DFT results

* RhSb2 (P21/c): r2SCAN average Bader volume per Rh atom 18.9 Å^3, average Bader volume per Sb atom 23.8 Å^3
* IrCuCa₂O₆ (C2/m): r2SCAN rigidity modulus 34.4 GPa, elastic modulus (E) 93.4 GPa, Poisson's ratio ν 0.36, mass density 6.05 g/cm^3, incompressibility K 83.7 GPa, AU 6.2
* GaNi₂Er₆ (Immm): r2SCAN average Bader volume per Er atom 21.4 Å^3, average Bader volume per Ni atom 23.9 Å^3, average Bader volume per Ga atom 34.6 Å^3
* Pd8Sn2As (P4/mmm): r2SCAN arsenic 4s occupation number per atom 1.5, barycentre of the filled part of the As 4s band referenced to the Fermi energy -12.70 eV, arsenic 4p occupation number per atom 3.5, barycentre of the filled part of the As 4p band referenced to the Fermi energy -5.06 eV
* Mo₂BaH₈ (Cm): HSE06 calculated band gap Eg 0.35 eV
* NiRaH₆ (R3̄m): r2SCAN ΔHf -0.32 eV atom⁻¹
* In₂PbO₅ (Cmcm): r2SCAN average QTAIM charge of Pb 2.15 e, average QTAIM charge of In 1.99 e, average QTAIM charge of O -1.22 e
* TlLaI (P-3m1): r2SCAN+rVV10 V/N 36.9 Å³ per atom
* TmGdRb₂O₄ (P3̄m1): r2SCAN shifted to the HSE06 gap RI at 589 nm (polarization ⊥ c) 1.89, refractive index nc at 589 nm 1.83
* UCs₂Br₆Cl (R3̄): r2SCAN+U mh* (ab plane) 11 m0, hole effective mass along c 18 m0
* Sn₂Ga₂ZnAg₇ (Cmmm): r2SCAN lightness (L*) 89, colour parameter a* 0.00, color parameter b* 0.00, CIELAB chroma C* 1
* GaMg₂BaSi (I4mm): r2SCAN (remark: metallic, and in good metals electrons carry most of the heat) electronic heat conductivity λe at 300 K by the Wiedemann–Franz–Lorenz law 33 W/(m·K), ratio of bulk modulus to shear modulus 1.24, speed of sound (longitudinal) 5.09 km s⁻¹, speed of sound (transverse waves) 3.18 km s⁻¹, Debye sound velocity vD 3.50 km s⁻¹, TD 357 K, minimal lattice thermal conductivity (k_min) 0.75 W/(m·K)